SevenNet-l3i5 (machine-learned potential) gives β-HgS (uniaxial [110] strain of +3.6%) an energy relative to the unstrained cell of 4.160 meV/atom and a uniaxial stress, positive in tension of 1.385 GPa.
PBEsol gives cinnabar CdTe in P3_121 (sheared by +4.5% between the [11-20] and [1-100] axes) an energy relative to the unstrained cell of 3.387 meV/atom and a shear stress of 0.802 GPa.
HISS gives L10 MnPt (uniaxial [100] strain of +1.5%) an energy relative to the unstrained cell of 1.938 meV/atom and a uniaxial stress, positive in tension of 2.373 GPa.
Stillinger-Weber (force field) predicts that orthorhombic ordered HgS0.2Te0.8 in Imm2 (under biaxial strain of +1% in the (010) plane) has an energy relative to the unstrained cell of 1.189 meV/atom and a mean in-plane stress, positive in tension of 0.605 GPa.